First-principles data

When MgSbF5 (P21/c) is calculated with HSE06, the calculated least direct gap is 5.60 eV, the calculated band gap with spin-orbit coupling is 5.56 eV and the calculated least direct gap with spin-orbit coupling is 5.56 eV. We ran HSE06 on Cs3Rb5H8 (R-3m) and found that its calculated least direct gap is 3.19 eV and its calculated band gap with spin-orbit coupling is 3.19 eV. When LaCeO<sub>2</sub>I<sub>2</sub> (P4mm, no. 99) is calculated with HSE06, the calculated least direct gap is 3.51 eV. When Sn<sub>2</sub>TeBr<sub>2</sub> (R-3m, no. 166) is calculated with HSE06, the calculated least direct gap is 1.56 eV, the calculated band gap with spin-orbit coupling is 1.42 eV and the calculated least direct gap with spin-orbit coupling is 1.42 eV. We ran HSE06 on KEuW<sub>2</sub>O<sub>8</sub> (C2/c, no. 15) and found that its calculated least direct gap is 3.50 eV. When RbLiZrF<sub>6</sub> (P-31c, no. 163) is calculated with HSE06, the calculated least direct gap is 9.39 eV and the calculated band gap with spin-orbit coupling is 9.35 eV. When Cs<sub>5</sub>IF<sub>4</sub> (C2/m, no. 12) is calculated with HSE06, the calculated least direct gap is 4.50 eV, the calculated band gap with spin-orbit coupling is 4.37 eV and the calculated least direct gap with spin-orbit coupling is 4.37 eV. When LiBaPuTe<sub>3</sub> (Cmcm, no. 63) is calculated with HSE06, the calculated least direct gap is 2.09 eV. When Ba<sub>5</sub>Ti<sub>2</sub>As<sub>6</sub> (Pbam, no. 55) is calculated with HSE06, the calculated least direct gap is 1.24 eV and the calculated band gap with spin-orbit coupling is 0.83 eV. When Li<sub>3</sub>NiIn<sub>2</sub>O<sub>6</sub> (C2/m, no. 12) is calculated with HSE06, the calculated least direct gap is 2.21 eV. When Cs<sub>2</sub>KPuI<sub>6</sub> (Fm-3m, no. 225) is calculated with HSE06, the calculated least direct gap is 3.12 eV. When UHSeBr (R3m, no. 160) is calculated with r2SCAN+rVV10, the calculated least direct gap is 0.15 eV and the calculated band gap with spin-orbit coupling is 0.12 eV. When Ra<sub>3</sub>Fe<sub>2</sub>O<sub>6</sub> (I4/mmm, no. 139) is calculated with HSE06, the calculated least direct gap is 3.06 eV and the calculated band gap with spin-orbit coupling is 2.95 eV. We ran GW (G0W0@HSE06) on 1T-TiS2 (P-3m1) and found that its calculated least direct gap is 1.31 eV, its quasiparticle weight at valence top is 0.75 and its quasiparticle weight at conduction bottom is 0.73. When K<sub>3</sub>BiPu<sub>2</sub>S<sub>6</sub> (C2/m, no. 12) is calculated with HSE06, the calculated least direct gap is 2.88 eV. When C<sub>20</sub>H<sub>30</sub>F<sub>6</sub>FeP (C2/m, no. 12) is calculated with HSE06, the calculated least direct gap is 3.35 eV.